First-principles data

HSE06 on r²SCAN geometries predicts that an In atom (bonded to 6 O; 2.59 Å from the defect) at two interstitial H from a split H2 (charge 0; as one H on metal and a hydroxyl; the metals nearest to either H are In at 1.8 Å, In at 2.6 Å, In at 2.6 Å, In at 2.6 Å and In at 2.7 Å) in amorphous In-Ga-Zn-O (In:Ga:Zn = 4:1:1) (remark: such values missed their lab check, which had only other elements; a learned potential made the glass) has a quadrupole coupling C_Q of ¹¹⁵In of -300 MHz.
HSE06 on r²SCAN geometries gives an In atom (bonded to 5 O; 3.96 Å from the defect) at interstitial H (charge -1; as a hydroxyl; nearest metals Ga at 2.5 Å, In at 2.7 Å, Ga at 3.1 Å, In at 3.2 Å and Ga at 3.2 Å) in amorphous indium gallium oxide with an atomic In:Ga ratio of 1:2 (remark: such values missed their lab check, which had only other elements; a learned potential made the glass; the structure isn't a minimum in HSE06; metals trap two of the electrons, and in HSE06 such forms are almost never as stable as charge +1; includes a lasting rearrangement of the glass) a quadrupole coupling C_Q of ¹¹⁵In of 207 MHz.
LAK on r²SCAN geometries predicts that an In atom (bonded to 6 O; 2.25 Å from the defect) at an O vacancy with one H 3.9 Å away (charge -1; as H on metal; the missing O was bonded to 1 In, 2 Ga and 1 Zn; the metals nearest to the vacant site are Ga at 1.8 Å, In at 2.0 Å, In at 2.2 Å, Zn at 2.5 Å and In at 3.2 Å) in amorphous In-Ga-Zn-O (In:Ga:Zn = 1:2:1) (remark: such values missed their lab check, which had only other elements; a learned potential made the glass; the structure isn't a minimum in HSE06; metals trap two of the electrons, and in HSE06 such forms are almost never as stable as charge +1) has a quadrupole coupling C_Q of ¹¹⁵In of -131 MHz.
DFT (r2SCAN) gives an In atom (bonded to 6 O at 2.11 to 2.22 Å) in amorphous In-Ga oxide (In:Ga = 2:1) (defect-free, quenched sample 3) (remark: such values missed their lab check, which had only other elements; a learned potential made the glass) a quadrupole coupling C_Q of ¹¹⁵In of 121 MHz and a field-gradient asymmetry η of 0.61.
HSE06 on r²SCAN geometries predicts that an In atom (bonded to 6 O at 2.05 to 2.40 Å) in amorphous In-Ga-Zn oxide (In:Ga:Zn = 10:1:1) (defect-free, quenched sample 7) (remark: such values missed their lab check, which had only other elements; a learned potential made the glass) has a quadrupole coupling C_Q of ¹¹⁵In of -394 MHz.
LAK on r²SCAN geometries gives an In atom (with a share of the trapped electrons; neighbours O at 2.13, 2.13 and 2.18 Å; nearest metal Zn at 3.04 Å; 1.7 Å from the defect) at an O vacancy (charge 0; the missing O was bonded to 2 In, 1 Ga and 1 Zn; nearest metals In at 1.7 Å, Ga at 1.8 Å, Zn at 2.2 Å, In at 2.4 Å and In at 3.4 Å) in amorphous In-Ga-Zn-O (In:Ga:Zn = 3:2:1) (remark: such values missed their lab check, which had only other elements; a learned potential made the glass) a quadrupole coupling C_Q of ¹¹⁵In of 388 MHz and a field-gradient asymmetry η of 0.15.
LAK on r²SCAN geometries gives an In atom (bonded to 5 O; 3.33 Å from the defect) at an O vacancy holding one H (charge +1; as H on metal; the missing O was bonded to 2 In and 2 Zn; nearest metals In at 1.9 Å, Zn at 2.0 Å, Zn at 2.4 Å, In at 2.6 Å and Ga at 3.5 Å) in amorphous In-Ga-Zn-O (In:Ga:Zn = 5:1:3) (remark: such values missed their lab check, which had only other elements; a learned potential made the glass) a quadrupole coupling C_Q of ¹¹⁵In of -165 MHz.
LAK on r²SCAN geometries predicts that an In atom (neighbours O at 2.12, 2.16, 2.16 and 2.20 Å; H at 1.82 Å; nearest metal In at 3.24 Å; 1.82 Å from the defect) at an O vacancy holding two H (charge 0; as two H on metals; the missing O was bonded to 4 In; nearest metals In at 1.7 Å, In at 2.4 Å, In at 2.4 Å, In at 2.8 Å and Zn at 3.7 Å) in amorphous indium zinc oxide with an atomic In:Zn ratio of 2:1 (remark: such values missed their lab check, which had only other elements; a learned potential made the glass; includes a lasting rearrangement of the glass) has a quadrupole coupling C_Q of ¹¹⁵In of 196 MHz and a field-gradient asymmetry η of 0.69.
DFT (r2SCAN) gives an In atom (bonded to 4 O and 1 H; to 5 O without the defect; 1.95 Å from the defect) at an O vacancy holding one H (charge +1; as H on metal; the missing O was bonded to 2 In and 2 Zn; nearest metals Zn at 1.9 Å, In at 2.1 Å, In at 2.2 Å, Zn at 2.7 Å and Zn at 3.4 Å) in amorphous In-Zn oxide (In:Zn = 1:2) (remark: such values missed their lab check, which had only other elements; a learned potential made the glass; includes a lasting rearrangement of the glass) a quadrupole coupling C_Q of ¹¹⁵In of 253 MHz and a field-gradient asymmetry η of 0.46.
DFT (r2SCAN) predicts that an In atom (bonded to 6 O at 2.06 to 2.44 Å) in amorphous In-Ga-Zn-O (In:Ga:Zn = 2:1:2) (defect-free quenched configuration #7) (remark: such values missed their lab check, which had only other elements; a learned potential made the glass) has a quadrupole coupling C_Q of ¹¹⁵In of 237 MHz and a field-gradient asymmetry η of 0.55.
HSE06 on r²SCAN geometries predicts that an In atom (bonded to 5 O at 2.10 to 2.22 Å) in amorphous In2O3 (defect-free, quenched sample 7) (remark: such values missed their lab check, which had only other elements; a learned potential made the glass) has a quadrupole coupling C_Q of ¹¹⁵In of -165 MHz.
HSE06 on r²SCAN geometries gives an In atom (bonded to 5 O at 2.07 to 2.26 Å) in amorphous indium zinc oxide with an atomic In:Zn ratio of 1:5 (defect-free quenched configuration #6) (remark: such values missed their lab check, which had only other elements; a learned potential made the glass) a quadrupole coupling C_Q of ¹¹⁵In of -163 MHz.
DFT (r2SCAN) gives an In atom (bonded to 6 O; 3.78 Å from the defect) at interstitial H (charge +1; as a hydroxyl; nearest metals Ga at 2.5 Å, In at 2.6 Å, In at 2.9 Å, In at 3.0 Å and In at 3.1 Å) in amorphous indium gallium oxide with an atomic In:Ga ratio of 3:1 (remark: such values missed their lab check, which had only other elements; a learned potential made the glass) a quadrupole coupling C_Q of ¹¹⁵In of 280 MHz and a field-gradient asymmetry η of 0.89.
LAK on r²SCAN geometries gives an In atom (bonded to 6 O; 2.72 Å from the defect) at interstitial H (charge -1; as a hydroxyl; nearest metals In at 2.6 Å, In at 2.7 Å, In at 3.2 Å, In at 3.2 Å and In at 3.4 Å) in amorphous indium zinc oxide with an atomic In:Zn ratio of 1:1 (remark: such values missed their lab check, which had only other elements; a learned potential made the glass; it may ionize in a larger cell; metals trap two of the electrons, and in HSE06 such forms are almost never as stable as charge +1) a quadrupole coupling C_Q of ¹¹⁵In of -174 MHz.
HSE06 on r²SCAN geometries gives an In atom (with a share of the trapped electrons; neighbours O at 2.14, 2.16, 2.18 and 2.32 Å; nearest metal Ga at 2.58 Å; 4.2 Å from the defect) at interstitial H (charge -1; as a hydroxyl; nearest metals Zn at 2.5 Å, Ga at 2.5 Å, Zn at 2.6 Å, Ga at 2.7 Å and Zn at 2.8 Å) in amorphous In-Ga-Zn-O (In:Ga:Zn = 1:1:2) (remark: such values missed their lab check, which had only other elements; a learned potential made the glass; metals trap two of the electrons, and in HSE06 such forms are almost never as stable as charge +1; includes a lasting rearrangement of the glass) a quadrupole coupling C_Q of ¹¹⁵In of 259 MHz and a field-gradient asymmetry η of 0.72.
DFT (r2SCAN) gives an In atom (with a share of the trapped electrons; neighbours O at 2.11, 2.22 and 2.27 Å; nearest metal Zn at 2.72 Å; 1.88 Å from the defect) at an O vacancy holding one H (charge -1; as H on metal; the missing O was bonded to 3 In and 1 Zn; nearest metals Zn at 1.8 Å, In at 1.9 Å, Zn at 2.0 Å, In at 2.8 Å and In at 3.7 Å) in amorphous indium zinc oxide with an atomic In:Zn ratio of 1:3 (remark: such values missed their lab check, which had only other elements; a learned potential made the glass; it may ionize in a larger cell; metals trap two of the electrons, and in HSE06 such forms are almost never as stable as charge +1; includes a lasting rearrangement of the glass) a quadrupole coupling C_Q of ¹¹⁵In of -428 MHz and a field-gradient asymmetry η of 0.32.
HSE06 on r²SCAN geometries predicts that an In atom (bonded to 5 O at 2.10 to 2.21 Å) in amorphous In-Ga-Zn-O (In:Ga:Zn = 5:1:6) (defect-free quenched configuration #7) (remark: such values missed their lab check, which had only other elements; a learned potential made the glass) has a quadrupole coupling C_Q of ¹¹⁵In of 137 MHz.
LAK on r²SCAN geometries predicts that an In atom (bonded to 5 O and 1 H; to 6 O without the defect; 1.88 Å from the defect) at an O vacancy holding two H (charge 0; as two H on metals; the missing O was bonded to 1 In and 2 Zn; nearest metals Zn at 2.0 Å, In at 2.0 Å, Zn at 2.3 Å, In at 3.2 Å and Ga at 3.5 Å) in amorphous In-Ga-Zn-O (In:Ga:Zn = 3:1:2) (remark: such values missed their lab check, which had only other elements; a learned potential made the glass) has a quadrupole coupling C_Q of ¹¹⁵In of -205 MHz.
DFT (r2SCAN) gives an In atom (bonded to 5 O; 3.66 Å from the defect) at interstitial H (charge +1; as a hydroxyl; nearest metals Zn at 2.3 Å, In at 2.4 Å, In at 2.4 Å, In at 2.6 Å and In at 3.7 Å) in amorphous indium zinc oxide with an atomic In:Zn ratio of 5:1 (remark: such values missed their lab check, which had only other elements; a learned potential made the glass; the sign means little, as η is near 1) a quadrupole coupling C_Q of ¹¹⁵In of 328 MHz and a field-gradient asymmetry η of 0.91.
HSE06 on r²SCAN geometries gives an In atom (bonded to 4 O and 1 H; to 5 O without the defect; 2.00 Å from the defect) at an O vacancy holding one H (charge -1; as H on metal; the missing O was bonded to 2 In, 1 Ga and 1 Zn; nearest metals Ga at 2.1 Å, In at 2.2 Å, Zn at 2.2 Å, In at 2.4 Å and Zn at 3.2 Å) in amorphous In-Ga-Zn-O (In:Ga:Zn = 1:3:2) (remark: such values missed their lab check, which had only other elements; a learned potential made the glass; it may ionize in a larger cell; metals trap two of the electrons, and in HSE06 such forms are almost never as stable as charge +1) a quadrupole coupling C_Q of ¹¹⁵In of 268 MHz.
DFT (r2SCAN) gives an In atom (bonded to 6 O; 3.48 Å from the defect) at an O vacancy holding two H (charge +2; as one H on metal and a hydroxyl; the missing O was bonded to 3 Ga; nearest metals Ga at 1.9 Å, Ga at 2.2 Å, Ga at 2.3 Å, In at 3.5 Å and Ga at 3.7 Å) in amorphous indium gallium oxide with an atomic In:Ga ratio of 1:5 (remark: such values missed their lab check, which had only other elements; a learned potential made the glass) a quadrupole coupling C_Q of ¹¹⁵In of 171 MHz and a field-gradient asymmetry η of 0.88.
DFT (r2SCAN) predicts that an In atom (bonded to 5 O at 2.06 to 2.29 Å) in amorphous indium gallium oxide with an atomic In:Ga ratio of 1:1 (defect-free quenched configuration #8) (remark: such values missed their lab check, which had only other elements; a learned potential made the glass) has a quadrupole coupling C_Q of ¹¹⁵In of -159 MHz and a field-gradient asymmetry η of 0.58.
DFT (r2SCAN) gives an In atom (neighbours O at 2.04, 2.16, 2.39 and 2.51 Å; H at 1.73 Å; nearest metal In at 3.19 Å; 1.73 Å from the defect) at an O vacancy holding one H (charge -1; as H on metal; the missing O was bonded to 2 In and 1 Ga; nearest metals In at 2.0 Å, Ga at 2.2 Å, In at 2.3 Å, In at 3.4 Å and Ga at 3.6 Å) in amorphous In-Ga-Zn-O (In:Ga:Zn = 3:1:1) (remark: such values missed their lab check, which had only other elements; a learned potential made the glass; metals trap two of the electrons, and in HSE06 such forms are almost never as stable as charge +1) a quadrupole coupling C_Q of ¹¹⁵In of 439 MHz and a field-gradient asymmetry η of 0.89.
HSE06 on r²SCAN geometries gives an In atom (bonded to 5 O at 2.08 to 2.27 Å) in amorphous In-Ga-Zn-O (In:Ga:Zn = 2:3:1) (defect-free quenched configuration #7) (remark: such values missed their lab check, which had only other elements; a learned potential made the glass) a quadrupole coupling C_Q of ¹¹⁵In of 336 MHz.
HSE06 on r²SCAN geometries gives an In atom (with a share of the trapped electrons; neighbours O at 2.14, 2.23, 2.23 and 2.54 Å; nearest metal Ga at 2.80 Å; 1.75 Å from the defect) at an O vacancy with one H 2.1 Å away (charge -1; as H on metal; the missing O was bonded to 2 In and 1 Ga; the metals nearest to the vacant site are Ga at 1.5 Å, In at 1.7 Å, In at 2.3 Å, Ga at 3.8 Å and In at 3.9 Å) in amorphous In-Ga-Zn oxide (In:Ga:Zn = 2:1:1) (remark: such values missed their lab check, which had only other elements; a learned potential made the glass; metals trap two of the electrons, and in HSE06 such forms are almost never as stable as charge +1) a quadrupole coupling C_Q of ¹¹⁵In of -391 MHz and a field-gradient asymmetry η of 0.30.